DFT results

GaInZnO4 in R3m, No. 160, erbium at the gallium position (ErGa), ordered cell, neutral defect density 1e20 cm⁻³
functional: r²SCAN + T-matrix and Boltzmann transport
remark: this method missed its lab check; the real, disordered material conducts heat much less well
average phonon-defect scattering rate at 0.5 THz due to the mass difference only: 0.011 ns⁻¹
average phonon-defect scattering rate at 1 THz due to the mass difference only: 0.20 ns⁻¹
average phonon-defect scattering rate at 1.5 THz due to the mass difference only: 1.2 ns⁻¹
average phonon-defect scattering rate at 2 THz due to the mass difference only: 4.8 ns⁻¹
average phonon-defect scattering rate at 3 THz due to the mass difference only: 11 ns⁻¹
average phonon-defect scattering rate at 4 THz due to the mass difference only: 45 ns⁻¹

α-cristobalite SiO2(101) with 2.4 OSiMe3 and 2.4 OH per nm², O atom (in OH; bonded to H, and to Si of the surface; donating an H bond to O) of reacted H2O2 (split into CH4O (with CH3 from the slab, with no bond to the surface) and OH (on Si)), coverage 0.61 per nm²
functional: PBEsol ΔSCF on r²SCAN+rVV10 geometries
remark: its lab check passed, but had no case like this; one of several forms of this termination; other products may be lower
O 1s binding energy (referenced to the vacuum level of the adsorbate-free surface, calibrated to one measured line): 536.21 eV
ΔBE(O 1s) vs. the substrate peak: -1.01 eV